DFT results

r2SCAN+rVV10 predicts that Ba3SrCa2S6 (C2/m) has a mean Bader basin volume V_Bader of Ba of 26.6 Å³, a mean Bader basin volume V_Bader of Sr of 18.9 Å³, a mean Bader basin volume V_Bader of Ca of 14.2 Å³ and a mean Bader basin volume V_Bader of S of 35.3 Å³.

r²SCAN gives MgZn₃ (No. 166) an ε2^inter(0.5 eV) of 146, an ε2^inter(0.75 eV) of 70, an ε2^inter(1 eV) of 50, an ε2^inter(1.25 eV) of 46, an ε2^inter(1.5 eV) of 51 and an ε2^inter(2 eV) of 29.